First-principles data

compound & space group & method & result \\
\hline
Cu2Ta4O11 & C2221 & HSE06 hybrid DFT & phonon mean free path at 50% cumulative lattice thermal conductivity at room temperature (BTE, HSE06) 15.0 nm; average lattice thermal conductivity without isotope scattering at room temperature from the Boltzmann transport equation using HSE06 2.56 W/m-K; relative contribution of four-phonon processes to the scattering of heat-carrying modes at room temperature, from the Boltzmann transport equation with HSE06 9.8 % \\
LiGa2Al4SnAs7 & P3m1 & HSE06 hybrid DFT & phonon mean free path at 50% cumulative lattice thermal conductivity at room temperature (BTE, HSE06) 37.7 nm; average lattice thermal conductivity without isotope scattering at room temperature from the Boltzmann transport equation using HSE06 7.82 W/m-K; relative contribution of four-phonon processes to the scattering of heat-carrying modes at room temperature, from the Boltzmann transport equation with HSE06 19.1 %; largest eigenvalue of the κ_l tensor at room temperature (HSE06 + BTE) 11.30 W/m-K \\
CuSr2O2F2 & I4/mmm, #139 & HSE06 hybrid DFT & phonon mean free path at 50% cumulative lattice thermal conductivity at room temperature (BTE, HSE06) 20.4 nm; relative contribution of four-phonon processes to the scattering of heat-carrying modes at room temperature, from the Boltzmann transport equation with HSE06 7.5 % \\
Mg5CuO6 & C2/m, #12 & HSE06 hybrid DFT & phonon mean free path at 50% cumulative lattice thermal conductivity at room temperature (BTE, HSE06) 51.9 nm; relative contribution of four-phonon processes to the scattering of heat-carrying modes at room temperature, from the Boltzmann transport equation with HSE06 7.2 % \\
chromium(II) fluoride & Pbcn, #60 & HSE06 hybrid DFT & phonon mean free path at 50% cumulative lattice thermal conductivity at room temperature (BTE, HSE06) 7.1 nm; relative contribution of four-phonon processes to the scattering of heat-carrying modes at room temperature, from the Boltzmann transport equation with HSE06 18.5 % \\
MoGeAs & C2/m & HSE06 hybrid DFT & phonon mean free path at 50% cumulative lattice thermal conductivity at room temperature (BTE, HSE06) 55.7 nm; relative contribution of four-phonon processes to the scattering of heat-carrying modes at room temperature, from the Boltzmann transport equation with HSE06 3.1 %; relative increase in HSE06 κ_ph at room temperature with all elements monoisotopic 6.1 % \\
Mo2WSnO8 & P-1, #2 & HSE06 hybrid DFT & phonon mean free path at 50% cumulative lattice thermal conductivity at room temperature (BTE, HSE06) 87.0 nm; relative contribution of four-phonon processes to the scattering of heat-carrying modes at room temperature, from the Boltzmann transport equation with HSE06 2.1 % \\
Bi2Y5O6F9 & Cm, #8 & HSE06 hybrid DFT & phonon mean free path at 50% cumulative lattice thermal conductivity at room temperature (BTE, HSE06) 11.6 nm; average lattice thermal conductivity without isotope scattering at room temperature from the Boltzmann transport equation using HSE06 1.53 W/m-K; relative contribution of four-phonon processes to the scattering of heat-carrying modes at room temperature, from the Boltzmann transport equation with HSE06 10.0 % \\
VTl2O3 & Pnma, #62 & HSE06 hybrid DFT & phonon mean free path at 50% cumulative lattice thermal conductivity at room temperature (BTE, HSE06) 1.7 nm; relative contribution of four-phonon processes to the scattering of heat-carrying modes at room temperature, from the Boltzmann transport equation with HSE06 20.6 % \\
CaFeSnP3O12 & R3c, #161 & HSE06 hybrid DFT & phonon mean free path at 50% cumulative lattice thermal conductivity at room temperature (BTE, HSE06) 27.8 nm; relative contribution of four-phonon processes to the scattering of heat-carrying modes at room temperature, from the Boltzmann transport equation with HSE06 26.1 % \\
sodium zinc antimonide & P4/nmm, #129 & HSE06 hybrid DFT & phonon mean free path at 50% cumulative lattice thermal conductivity at room temperature (BTE, HSE06) 7.3 nm; relative contribution of four-phonon processes to the scattering of heat-carrying modes at room temperature, from the Boltzmann transport equation with HSE06 14.0 % \\
BeZnGe2As4 & I-42m & HSE06 hybrid DFT & phonon mean free path at 50% cumulative lattice thermal conductivity at room temperature (BTE, HSE06) 279.1 nm; relative contribution of four-phonon processes to the scattering of heat-carrying modes at room temperature, from the Boltzmann transport equation with HSE06 7.3 % \\
VZnMg6O8 & P4/mmm, #123 & HSE06 hybrid DFT & phonon mean free path at 50% cumulative lattice thermal conductivity at room temperature (BTE, HSE06) 143.2 nm; relative contribution of four-phonon processes to the scattering of heat-carrying modes at room temperature, from the Boltzmann transport equation with HSE06 6.0 % \\
NiSiO3 & C2/c & HSE06 hybrid DFT & phonon mean free path at 50% cumulative lattice thermal conductivity at room temperature (BTE, HSE06) 11.9 nm; relative contribution of four-phonon processes to the scattering of heat-carrying modes at room temperature, from the Boltzmann transport equation with HSE06 14.0 % \\
VPbTl2O4 & Pnma, #62 & HSE06 hybrid DFT & phonon mean free path at 50% cumulative lattice thermal conductivity at room temperature (BTE, HSE06) 4.5 nm; relative contribution of four-phonon processes to the scattering of heat-carrying modes at room temperature, from the Boltzmann transport equation with HSE06 21.9 % \\